NbMoSe3Te (Pmn21), sheet, 2 layers; MS-PBEl (remark: doubtful); work function φ: 5.44 eV
HfTi2NbN4 (P4mm), As substituting for N (next to 1 Hf, 4 Nb and 1 Ti), 1 in 16; r2SCAN+SOC (remark: doubtful: it includes the strain energy of another functional's geometry); substitution energy E_sub: 4.07 eV
VPt4S3Se7 (Cm); LDA; density of states N(E) averaged over approximately E_F ± 0.4 eV: 0.377 states/eV per atom; spin polarization ratio near the Fermi energy: 45.65 %; highest spin moment of any atom: 1.283 Bohr magnetons
ordered Cs0.2K0.8H (100) surface (C2/m, no. 12), 11.7 Å film; HSE06; electron affinity: 0.95 eV
La5YAs6 (010) surface (C2/m, no. 12), 12.8 Å film; HSE06; calculated smallest direct gap: 0.539 eV
Mn2CoGe (P4/mmm, no. 123), substitutional As on the Ge site, 1 in 8; PBEsol; density of states N(E) averaged over approximately E_F ± 0.4 eV: 0.895 states/eV per atom; spin polarization ratio near the Fermi energy: -10.97 %; net spin magnetization integrated over the cell: 40.13 Bohr magnetons; highest spin moment of any atom: 2.198 Bohr magnetons
La2IrPd (P4/mmm, no. 123); PBEsol; calculated E_gap: 0.00 eV
CoPd3 (110) surface (P4/mmm, no. 123), 7.6 Å film; HSE06 (remark: doubtful: it includes the strain energy of another functional's geometry); E_surf: 1.55 J/m²